First-principles data

(2,4-dimethylpentadienyl)(ethylcyclopentadienyl)ruthenium adsorbed on amorphous HfO2 surface with an OH density of 6.7 nm⁻² (1.19 nm² cell) was studied in HSE06-D3(BJ)//r²SCAN+rVV10 (remark: not checked against measurements; one patch of a glass that a learned potential made), where its adsorption energy of the intact molecule, negative when bound equals -1.63 eV.
Within rev-vdW-DF2//r²SCAN+rVV10, tetrakis(ethylmethylamido)hafnium adsorbed on a full inhibitor layer of aniline (bound by aniline → C6H6N* + ½ H2; 1.9 per nm²), less one molecule per cell, on bare (0001) face of ruthenium (1.57 nm² cell) (remark: not checked against measurements) is found to have an adsorption energy of the intact molecule, negative when bound of -2.33 eV.
H2O adsorbed on a full inhibitor layer of chlorotrimethylsilane (bound by SiMe3Cl → SiC3H9* + Cl*; 2.0 per nm²) on bare (110) face of tungsten (1.48 nm² cell) was studied in r²SCAN+rVV10 (remark: this method missed its lab check on layers' densities and losses; includes a rearrangement of the surface), where its adsorption energy of the intact molecule, negative when bound equals -0.60 eV.
Within HSE06-D3(BJ)//r²SCAN+rVV10, tricarbonyl(trimethylenemethane)ruthenium adsorbed on a full inhibitor layer of HCOOH (bound by HCOOH + OH* → CHO2* + H2O; 1.4 per nm²), less one molecule per cell, on methylated amorphous SiO2 (a model of SiOCH), with 2.8 Si-CH3 and 1.4 OH per nm² (1.45 nm² cell) (remark: not checked against measurements; one patch of a glass that a learned potential made; the slab may have a lower form) is found to have an adsorption energy of the intact molecule, negative when bound of -0.59 eV.
Within r²SCAN+rVV10, H2 adsorbed on a full inhibitor layer of 3-hexyne (bound by hexyne + H* → C6H11*; 2.8 per nm²) on native copper oxide modeled as Cu2O(100) with 5.6 bridging OH nm⁻² (1.43 nm² cell) (remark: this method missed its lab check on layers' densities and losses) is found to have an adsorption energy of the intact molecule, negative when bound of -0.05 eV.
Within optB88-vdW//r²SCAN+rVV10, (dimethylamino)trimethylsilane adsorbed on Co(0001), with a full layer of H in fcc hollows (0.84 nm² cell) (remark: not checked against measurements) is found to have an adsorption energy of the intact molecule, negative when bound of -0.77 eV.
Within rev-vdW-DF2//r²SCAN+rVV10, Mo(CO)6 adsorbed on a full inhibitor layer of butyltrihydroxysilane (bound by Si(nBu)(OH)3 + NH2* → SiC4H11O3* + NH3; 3.4 per nm²) on a-Si3N4 with 4.3 NH2/nm² and 4.3 NH/nm² (1.16 nm² cell) (remark: not checked against measurements; one patch of a glass that a learned potential made; the slab has a lower form) is found to have an adsorption energy of the intact molecule, negative when bound of -0.42 eV.
Within HSE06-D3(BJ)//r²SCAN+rVV10, bis(ethylcyclopentadienyl)ruthenium adsorbed on a full inhibitor layer of acetic acid (bound by AcOH + OH* → C2H3O2* + H2O; 3.4 per nm²) on amorphous WO3, OH coverage 4.1 nm⁻² (native WOx model) (1.46 nm² cell) (remark: not checked against measurements; its electronic state is in doubt; may be too low, as electrons probably enter the slab's coarsely sampled conduction band; one patch of a glass that a learned potential made) is found to have an adsorption energy of the intact molecule, negative when bound of -0.93 eV.
Within r²SCAN+rVV10, MoCl5 adsorbed on a full inhibitor layer of butanethiol (bound by BuSH → C4H9S* + ½ H2; 6.1 per nm²), less one molecule per cell, on bare (111) face of copper (1.48 nm² cell) (remark: not checked against measurements; it binds more strongly between the inhibitors; the adsorbed precursor is ionized, so this holds only at about one per cell) is found to have an adsorption energy of the intact molecule, negative when bound of -1.76 eV.
Within optB88-vdW//r²SCAN+rVV10, H2 adsorbed on AlN(0001), with NH2 on three in four of the top Al atoms and NH3 on the rest, carrying the product of Ru(tmm)(CO)3 → Ru(tmm)(CO)2* + CO (1.00 nm² cell) (remark: not checked against measurements; the polar slab has an unscreened field; the precursor's own reaction is doubtful) is found to have an adsorption energy of the intact molecule, negative when bound of -0.12 eV.
Tetrakis(dimethylamido)hafnium adsorbed on bare Mo(110) (1.12 nm² cell) was studied in optB88-vdW//r²SCAN+rVV10 (remark: not checked against measurements), where its adsorption energy of the intact molecule, negative when bound equals -3.25 eV.
Mo(CO)6 adsorbed on OH-terminated wz-CoO(0001), 5.7 bridge-bonded OH per nm², a model for cobalt's native oxide (1.40 nm² cell) was studied in optB88-vdW//r²SCAN+rVV10 (remark: not checked against measurements; this method nearly closes the oxide's gap), where its adsorption energy of the intact molecule, negative when bound equals -0.61 eV.
Within rev-vdW-DF2//r²SCAN+rVV10, Mo(CO)6 adsorbed on a full inhibitor layer of acetic acid (bound by AcOH + OH* → C2H3O2* + H2O; 5.4 per nm²), less one molecule per cell, on amorphous Al2O3 with 7.2 OH per nm² (1.11 nm² cell) (remark: not checked against measurements; one patch of a glass that a learned potential made; the reference layer relaxed to a lower form; the slab has a lower form) is found to have an adsorption energy of the intact molecule, negative when bound of -0.56 eV.
Within optB88-vdW//r²SCAN+rVV10, GaCl3 adsorbed on bare TiN(100) (1.16 nm² cell) (remark: not checked against measurements; the adsorbed molecule has a nearly broken bond) is found to have an adsorption energy of the intact molecule, negative when bound of -3.56 eV.
Within rev-vdW-DF2//r²SCAN+rVV10, HfCl4 adsorbed on a full inhibitor layer of acetylacetone (enol) (bound by Hacac + OH* → C5H7O2* + H2O; 4.1 per nm²) on amorphous MoO3 with 4.1 OH per nm² (a model of molybdenum's native oxide) (1.46 nm² cell) (remark: not checked against measurements; one patch of a glass that a learned potential made; the inhibitor has turned some surface atoms into loose molecules, and may etch) is found to have an adsorption energy of the intact molecule, negative when bound of -1.21 eV.
Within rev-vdW-DF2//r²SCAN+rVV10, TiBr4 adsorbed on 2×1-reconstructed Si(100) with both atoms of each dimer terminated by one H apiece (1.18 nm² cell) (remark: not checked against measurements) is found to have an adsorption energy of the intact molecule, negative when bound of -0.38 eV.
Ge2H6 adsorbed on amorphous Si2N2O with 1.7 NH2, 3.4 OH and 3.4 NH per nm² (1.18 nm² cell) was studied in r²SCAN+rVV10 (remark: not checked against measurements; one patch of a glass that a learned potential made; the slab has a lower form), where its adsorption energy of the intact molecule, negative when bound equals -0.47 eV.
Within rev-vdW-DF2//r²SCAN+rVV10, dicarbonyl(methylcyclopentadienyl)(nitrosyl)molybdenum adsorbed on clean C54-TiSi2(001) surface (1.57 nm² cell) (remark: not checked against measurements; the adsorbed molecule has a nearly broken bond; the slab has a lower form) is found to have an adsorption energy of the intact molecule, negative when bound of -4.21 eV.